DFT results

cubic CuLi6Cl8 [Fm-3m]; MACE-MPA-0 (machine-learned potential); Voigt–Reuss–Hill shear modulus 11.00 GPa; Young's modulus E in the Hill approximation 29.59 GPa; elastic stiffness c11 37.95 GPa; elastic stiffness c12 28.70 GPa; elastic stiffness c44 19.39 GPa